Pb2SiS4 [Ama2] was studied in DSH, where its computed E_gap equals 2.65 eV.